First-principles data

According to r2SCAN+rVV10, P4/nmm WO3(001) on I-43d Bi4Ge3O12(100) has an ideal work of separation of 0.61 J m-2, a shortest interfacial contact distance of 1.86 Å and an interface dipole potential step ΔV of -0.99 eV.

At the r2SCAN+rVV10 with HSE06 band edges level, the BaMoO<sub>4</sub>(001) [I4<sub>1</sub>/a]/MoSe<sub>2</sub>(0001) [P6<sub>3</sub>/mmc] interface shows a VBO (BaMoO<sub>4</sub> relative to MoSe<sub>2</sub>) of -2.66 eV and a CBO (BaMoO<sub>4</sub> relative to MoSe<sub>2</sub>) of 1.47 eV.

According to r2SCAN+rVV10, Im-3m Fe(100) on Fm-3m Pd(100) has an ideal work of separation of 5.54 J m-2, a shortest interfacial contact distance of 2.59 Å and a Φ(Fe) − Φ(Pd) of -1.20 eV.

According to r²SCAN, sulfur in silver has a rate of change of γ<sub>SF</sub> with solute content of -2.523 mJ/m² per at.%, a stacking-fault energy γ<sub>SF</sub> of the unalloyed metal of 18.212 mJ/m² and a misfit volume ΔV of 1.370 Å^3.

At the r2SCAN+rVV10 with HSE06 band edges level, Ir(111) on Ta3N5(110) (pseudobrookite structure) shows an electron Schottky barrier of 0.89 eV.

According to r²SCAN, β-Si<sub>3</sub>N<sub>4</sub>/Si(111) interface with In substituted for Si (areal density 1.95 × 10¹⁴ cm⁻²) (remark: includes band bending; an idealized interface; this method failed its lab check) has a ΔV<sub>dopant</sub> (electron energy, Si<sub>3</sub>N<sub>4</sub> − Si) of 0.27 eV.

According to r²SCAN, TiC on a Si(110) substrate has a γ<sub>int</sub> of 0.59 J m-2.

At the r2SCAN with hybrid band edges level, the SiGe<sub>3</sub>/a-Ga<sub>0.9</sub>Dy<sub>0.1</sub>O<sub>1.5</sub> interface (remark: a learned potential made the glass; this method failed its lab check; 4f levels left out) shows an electron barrier height of 0.419 eV and a hole barrier height of 3.65 eV.

At the r2SCAN+rVV10 with HSE06 band edges level, the LiPb(11-20) [R-3m]/AgAlTe<sub>2</sub>(110) [I-42d] interface (remark: this method failed a lab check: a barrier's change between two metals on one substrate) shows an electron Schottky barrier of 1.01 eV and a hole Schottky barrier of 0.95 eV.

At the r2SCAN+rVV10 with HSE06 band edges level, the CaSnO<sub>3</sub>(0001) [R-3]/NaCl(100) [Fm-3m] interface shows a VBO (CaSnO<sub>3</sub> relative to NaCl) of 0.51 eV and a CBO (CaSnO<sub>3</sub> relative to NaCl) of -1.37 eV.

At the r2SCAN+rVV10 level, Pm-3n Mo3Ga(100) on P6/mmm TaB2(10-12) shows an ideal work of separation of 4.08 J m-2, a shortest interfacial contact distance of 2.20 Å and a Φ(Mo<sub>3</sub>Ga) − Φ(TaB<sub>2</sub>) of -0.03 eV.

According to r2SCAN+rVV10 with HSE06 band edges, Cmcm CsCuO(110) on P21/m ZrS3(001) has a VBO (CsCuO relative to ZrS<sub>3</sub>) of 1.37 eV and a CBO (CsCuO relative to ZrS<sub>3</sub>) of 1.59 eV.

At the HSE06 + SOC level, the MgTe/Hg<sub>0.125</sub>Cd<sub>0.875</sub>Te heterojunction, (001) orientation, at the in-plane lattice constant of CdTe shows a CBO (Hg<sub>0.125</sub>Cd<sub>0.875</sub>Te relative to MgTe) of -1.196 eV, a VBO (MgTe relative to Hg<sub>0.125</sub>Cd<sub>0.875</sub>Te) of -0.726 eV, a theoretical energy gap of MgTe of 2.935 eV and a theoretical energy gap of Hg<sub>0.125</sub>Cd<sub>0.875</sub>Te of 1.013 eV.

According to r2SCAN+rVV10, a film of WN(10-10) [P-6m2] on PdSe<sub>2</sub>(001) [Pbca] has a shortest interfacial contact distance of 2.67 Å and an interface dipole potential step ΔV of 0.51 eV.

At the r2SCAN with HSE06 band edges level, Zr<sub>2</sub>Rh on a ZnO(10-10) substrate (remark: this method failed its lab check) shows an electron Schottky barrier of -0.22 eV and a hole Schottky barrier of 2.72 eV.

At the r2SCAN+rVV10 level, a film of TaP(101) [I4<sub>1</sub>md] on As<sub>2</sub>Te<sub>3</sub>(100) [C2/m] (remark: this method failed a lab check: work of separation) shows an ideal work of separation of 1.92 J m-2.